crystal	system	functional	remark	length of the new Zn-O bond in the product [Å]	length of the new C-Ti bond in the product [Å]
clean TiO₂(110) surface of rutile	reaction ZnEt2 → ZnEt* + Et* (dissociative adsorption), lateral cell area of 1.15 nm²	r²SCAN+rVV10	sensitive to the slab's thickness	1.94	2.07